Crystal; Symmetry; System; experimental value; Theory; Remark; Result
eta-Cu2In; P63/mmc; -; -; GGA-PBEsol; -; density of states within about 0.2 eV of the Fermi level 0.179 states/eV per atom
orthorhombic NaAuS2; Fdd2; on the lattice of NaBiS2; -; GGA-PBE; -; density of states within about 0.2 eV of the Fermi level 0.362 states/eV per atom
trigonal Au2AgIn2; P3m1; at 6 GPa; -; r²SCAN+rVV10; -; density of states within about 0.2 eV of the Fermi level 0.335 states/eV per atom
GeReS2Se2; P3m1; on the lattice of PdReS2Se2; -; RPBE; -; "density of states within about 0.2 eV of the Fermi level 0.505 states/eV per atom; spin polarisation near the Fermi level 55.94 %; largest spin moment on one atom 0.665 μB"
orthorhombic AuSn2In2; C222; -; -; r²SCAN+D3(BJ); -; density of states within about 0.2 eV of the Fermi level 0.342 states/eV per atom
monoclinic AlAg; C2/m; -; -; GGA-PBEsol; -; "density of states within about 0.2 eV of the Fermi level 0.374 states/eV per atom; mean Fermi velocity 9.303 10⁵ m/s"
TiTaCo6; P4/mmm; +3.6% uniaxial strain along [100]; -; GGA-PBEsol; -; density of states within about 0.2 eV of the Fermi level 1.082 states/eV per atom
hexagonal W2MoN3; P-6m2; -; -; AM05; -; density of states within about 0.2 eV of the Fermi level 0.515 states/eV per atom
TaWN2; Pmm2; -; -; GGA-PBE; -; "density of states within about 0.2 eV of the Fermi level 0.403 states/eV per atom; mean Fermi velocity 5.035 10⁵ m/s"
Pd2Ni2GeSi3; Pm; -3.6% biaxial strain in the (010) plane; -; GGA-PBE; -; "density of states within about 0.2 eV of the Fermi level 0.267 states/eV per atom; mean in-plane stress, positive in tension -4.659 GPa"
orthorhombic VIrSi2; Pmc21; -3% biaxial strain in the (001) plane, other dimensions held; -; GGA-PBEsol; -; "density of states within about 0.2 eV of the Fermi level 0.495 states/eV per atom; energy relative to the unstrained cell 41.15 meV/atom; mean in-plane stress, positive in tension -17.61 GPa"
FePd; Pm-3m; at 1.5 GPa; FePd (CuAuI type, P4/mmm) at ambient pressure: ordered moment = 2.85 μB (for Fe); GGA-PBEsol; not the ground state; "density of states within about 0.2 eV of the Fermi level 1.423 states/eV per atom; mean Fermi velocity 2.782 10⁵ m/s; spin polarisation near the Fermi level -85.89 %; largest spin moment on one atom 3.040 μB"
NaCl-type holmium arsenide; -; -1.5% biaxial strain in the (110) plane; -; GGA-PBEsol; not the ground state; "density of states within about 0.2 eV of the Fermi level 8.452 states/eV per atom; mean Fermi velocity 0.306 10⁵ m/s; spin polarisation near the Fermi level -97.13 %; largest spin moment on one atom 3.683 μB; energy relative to the unstrained cell 4.300 meV/atom; mean in-plane stress, positive in tension -2.162 GPa"
trigonal HgSiN2; P3m1; at 7.5 GPa; -; r²SCAN; doubtful; density of states within about 0.2 eV of the Fermi level 0.053 states/eV per atom
rhombohedral ordered Zr0.5Ti0.5N; R-3m; -; -; rSCAN; -; "density of states within about 0.2 eV of the Fermi level 0.379 states/eV per atom; mean Fermi velocity 7.120 10⁵ m/s"
hexagonal molybdenum mononitride; P63/mmc; +0.8% uniaxial strain along [11-20]; -; GGA-PBE; -; density of states within about 0.2 eV of the Fermi level 0.386 states/eV per atom
trigonal Sn4C3Ge; P3m1; +1.5% biaxial strain in the (11-20) plane; -; DFT-LDA; -; "density of states within about 0.2 eV of the Fermi level 0.275 states/eV per atom; energy relative to the unstrained cell 5.333 meV/atom; mean in-plane stress, positive in tension 3.041 GPa"
gamma-CuTi-type ZrAg; -; -0.5% biaxial strain in the (100) plane; -; GGA-PBEsol; -; "density of states within about 0.2 eV of the Fermi level 0.560 states/eV per atom; mean Fermi velocity 4.933 10⁵ m/s; energy relative to the unstrained cell 0.415 meV/atom; mean in-plane stress, positive in tension -0.717 GPa"
L11 NiCu; R-3m; -2.4% uniaxial strain along [1-100], other dimensions held; -; DFT-LDA; -; "density of states within about 0.2 eV of the Fermi level 0.764 states/eV per atom; mean Fermi velocity 3.834 10⁵ m/s; energy relative to the unstrained cell 9.033 meV/atom"
TaMoS2Se2; P3m1; at 6 GPa; -; DFT-LDA; -; density of states within about 0.2 eV of the Fermi level 0.451 states/eV per atom
HfAu; Pm-3m; -; -; GGA-PBE; -; "density of states within about 0.2 eV of the Fermi level 1.241 states/eV per atom; mean Fermi velocity 3.843 10⁵ m/s; elastic constant C11 138.8 GPa; elastic constant C12 150.9 GPa; elastic constant C44 32.93 GPa"
orthorhombic Sn4CGe3; Amm2; -; -; r²SCAN; -; density of states within about 0.2 eV of the Fermi level 0.143 states/eV per atom
orthorhombic ordered Zr0.5Ti0.5Si; Pmc21; -; -; vdW-DF-cx; -; density of states within about 0.2 eV of the Fermi level 0.303 states/eV per atom
rhombohedral Hf2Mo3N5; R-3m; -; -; GGA-PBEsol; doubtful; density of states within about 0.2 eV of the Fermi level 0.564 states/eV per atom